RhAl(110) slab with one As atom substituted at the Al site 4.3 Å below its Al/Rh-terminated surface by rev-vdW-DF2 -> perpendicular height of arsenic measured from the outermost atoms of the clean surface -4.30 Å, off-site displacement of As 0.01 Å, shortest As–Rh distance 2.50 Å, shortest As–Al distance 3.04 Å, Bader net atomic charge Q(As) 0.14 e, Δr_max (host atoms) 0.08 Å
As in place of one Si atom in the top plane of the Ni/Si-terminated NiSi(111) surface, axes b < a < c by rev-vdW-DF2 -> perpendicular height of arsenic measured from the outermost atoms of the clean surface 0.28 Å, off-site displacement of As 0.30 Å, shortest As–Ni distance 2.39 Å, shortest As–Si distance 2.65 Å, Bader net atomic charge Q(As) -0.06 e, Δr_max (host atoms) 0.05 Å
As in place of one Si atom 3.1 Å below the Si-terminated C54-TiSi2(111) surface, axes a < b < c by rev-vdW-DF2 (remark: the clean surface is partly reconstructed) -> perpendicular height of arsenic measured from the outermost atoms of the clean surface -3.11 Å, off-site displacement of As 0.02 Å, shortest As–Ti distance 2.53 Å, shortest As–Si distance 2.58 Å, Bader net atomic charge Q(As) -0.83 e, Δr_max (host atoms) 0.16 Å
As_Pt in Pt(111) (site depth 2.3 Å) by rev-vdW-DF2 -> perpendicular height of arsenic measured from the outermost atoms of the clean surface -1.83 Å, off-site displacement of As 0.47 Å, shortest As–Pt distance 2.54 Å, Bader net atomic charge Q(As) 0.64 e, Δr_max (host atoms) 0.12 Å
As_W in W(100) (site depth 4.6 Å) by rev-vdW-DF2 -> perpendicular height of arsenic measured from the outermost atoms of the clean surface -4.64 Å, off-site displacement of As 0.01 Å, shortest As–W distance 2.73 Å, Bader net atomic charge Q(As) -0.56 e, Δr_max (host atoms) 0.04 Å